crystal  symmetry  system  method  remark  surface energy per unit area [J/m^2]  experiment
(010) MgNiSi surface  No. 62  film thickness 5.9 Å  TM  doubtful: it includes the strain energy of another functional's geometry  1.73  -
(001) foordite tin niobate surface  -  film thickness 11.1 Å  r²SCAN  -  0.78  -
(110) InNi$_{2}$Zr$_{2}$ surface  No. 65  film thickness 11.3 Å  r2SCAN+rVV10  -  2.27  -
(100) SnZr$_{2}$ surface  No. 62  film thickness 5.9 Å  HISS  doubtful: it includes the strain energy of another functional's geometry  1.71  -
(10$\bar{1}$0) Ca$_{2}$Ga$_{6}$La surface  No. 191  film thickness 12.7 Å  PET-MAD-S 1.6 (machine-learned potential)  -  1.24  -
(001) AsRhTe surface  No. 198  film thickness 15.4 Å  vdW-DF-cx  doubtful: it includes the strain energy of another functional's geometry  1.25  -
Se (selenium)  No. 63  (010)-oriented surface, film thickness 7.8 Å  r²SCAN  doubtful: it includes the strain energy of another functional's geometry  0.28  Se (P3121): mean surface energy 0.291 J/m² (sessile drop)
(110) AuPd$_{2}$Zn surface  No. 225  film thickness 11.0 Å  PET-OMat-S (machine-learned potential)  -  1.04  -
(10$\bar{1}$0) In$_{3}$Pd$_{2}$PtY$_{3}$ surface  No. 189  film thickness 13.1 Å  PBEsol  -  1.43  -
(110) Ca$_{2}$Ga$_{6}$Zn surface  No. 12  film thickness 15.1 Å  HSE06  doubtful: it includes the strain energy of another functional's geometry  0.79  -
(100) Ag$_{2}$Ca$_{3}$ surface  No. 127  film thickness 12.0 Å  PET-OMAD-S (machine-learned potential)  -  0.66  -
CuHgO2  C2/m  (010) surface, 4.5 Å film  MACE-MPA-0 (machine-learned potential)  -  1.07  -